Simulation summary

Q: What does r2SCAN with HSE06 band edges give for a Nᵢ center in ordered Hf₀.₅Zr₀.₅O₂ (P1̄, triclinic) (an ordered alloy) (remark: a lower state may be missing; the guest may have taken a host atom's site; a further charge may be stable)?
A: The lower limit of the stable charge states is -3 e.